First-principles data

zinc-blende GaAs (F-43m), Be on Ga's site next to Te on As's site, charge 0, C3v symmetry
functional: PBEsol at r2SCAN's lattice
⟨d(Be–As)⟩ (defect Be, 3 neighbors, 64-site cell, 1 k-point): 2.257 Å

aluminum arsenide (AlAs), Te replacing As next to Be replacing Al, C3v-symmetric defect, net charge 0
functional: r2SCAN
⟨d(Be–As)⟩ (defect Be, 3 neighbors, 64-site cell, 1 k-point): 2.275 Å
net μ_spin: 0 Bohr magnetons